Compound; Symmetry; Case; Functional; Result
orthorhombic Mo3Se8Ti; Pmm2, orthorhombic; -; PBE+D3(BJ); electronic density of states near the Fermi level (within about 0.4 eV) 0.348 states/eV per atom
cubic Ba3O6W; Fm-3m, cubic; -; GGA-PBE; volume per atom 17.9 A^3/atom
SnWO5; I4mm; -; HSE06; calculated minimum vertical band gap 3.966 eV
monoclinic MoNbW2; P2/m, monoclinic; -; r²SCAN; "distance from molybdenum to the closest atom in its first coordination shell 2.757 Å; longest center-to-vertex distance in the Mo coordination polyhedron 2.766 Å"
orthorhombic CuMgZn; Imma, orthorhombic; +1.2% strain applied along the [100] axis; r²SCAN; calculated VBM–CBM gap 0.00 eV
tetragonal LaO4ScSr; I4mm, tetragonal; with the lattice vectors of SrLaAlO4; GGA-PBEsol; "lowest Γ-point phonon frequency excluding acoustic modes (imaginary reported as negative) 111.8 cm^-1; average high-frequency dielectric constant 4.815; mean long-wavelength refractive index 2.194; refractive index difference ne − no 0.005"
rhombohedral CN4Ti4V; R3m, rhombohedral; ε_biax = +1.5% in the (0001) plane; LAK; electronic density of states near the Fermi level (within about 0.2 eV) 0.462 states/eV per atom
Li2PbTa2O7; I4/mmm; -; MACE-MPA-0 (machine-learned potential); volume per atom 12.5 A^3/atom